First-principles data

trigonal Sn₃Sb₂Se₆ (P3̄) | r2SCAN+rVV10 | reflectance (450 nm) 45 % | reflectance (550 nm) 42 % | reflectance (633 nm) 44 % | reflectance (650 nm) 44 %
cubic LaTi₂Al₂₀ (Fd3̄m) | r2SCAN | unscreened plasma energy of free electrons 3.01 eV | lowest plasmon 15.65 eV | plasmonic quality −ε1/ε2 at 633 nm 0.69 | sunlight absorbed by an opaque piece 26 % | daylight through a 10 nm film 15 % | mean interband ε2 from 800 to 2500 nm 99
rhombohedral ordered Sr₀.₅Ca₀.₅La (R3m) | r2SCAN | magnetisation 0.016 T | spin polarisation at Fermi level 37 %
rhombohedral KLiSr₂Cl₆ (R3) | r2SCAN+rVV10 | mean electron effective mass 0.46 electron masses
tetragonal EuMo₂Ge₂N (P4/mmm) | r2SCAN | mean Bader basin volume (Eu) 18.3 Å³ | mean Bader basin volume (Mo) 14.9 Å³ | mean Bader basin volume (Ge) 19.9 Å³ | mean Bader basin volume (N) 10.8 Å³
trigonal BaZrNb₂O₈ (P3̄m1) | HSE06 | calculated least direct gap 5.70 eV | calculated band gap with spin-orbit coupling 5.59 eV
tetragonal LiNb₈O₁₀ (I4₁/amd) | r2SCAN | states at the Fermi level 0.40 per eV per atom
tetragonal La₂Ni₃RhAs₄ (P4̄m2) | r2SCAN | electrons per atom (filled shells, La 5d) 2.3 | electrons per atom (filled shells, La 4f) 0.2 | band centre from the Fermi level (filled shells, La 4f) -2.09 eV | electrons per atom (filled shells, Ni 3d) 8.8 | band centre from the Fermi level (filled shells, Ni 3d) -2.34 eV | electrons per atom (filled shells, Rh 4d) 8.3
hexagonal ZrRhGe (P6̄2m) | r2SCAN | colour CIELAB (L*) 76 | colour CIELAB (a*) -2 | colour CIELAB (b*) 0.00 | colour CIELAB (C*) 2
NbPOCl8 (Pnma) | r2SCAN+rVV10 | volume 25.6 Å³ per atom
orthorhombic Sc₄AuGa₃ (Pmm2) | r2SCAN | net spin moment (with spin-orbit coupling) 0.40 μB per formula unit
HgSnPo (P4/nmm) | r2SCAN+rVV10 | formation energy -0.06 eV per atom
tetragonal YRu₂B₂ (I4/mmm) | r2SCAN | unscreened plasma energy of free electrons 4.13 eV | least unscreened plasma energy over polarisations 2.95 eV | lowest plasmon 14.56 eV | sunlight absorbed by an opaque piece 56 % | daylight through a 10 nm film 36 % | width of hyperbolic range 0.26 eV
hexagonal V₆Ge₂P (P6̄2m) | r2SCAN | net magnetic moment 0.15 μB per atom
orthorhombic Mn₅Pd₄Pt (Pmmm) | r2SCAN | mean Bader charge (Mn) 0.81 e | mean Bader charge (Pd) -0.75 e | mean Bader charge (Pt) -1.06 e
CeAcUS6 (P-31c) | r2SCAN+rVV10 | mean Bader charge (Ce) 1.99 e | mean Bader charge (Ac) 2.18 e | mean Bader charge (U) 2.20 e | mean Bader charge (S) -1.06 e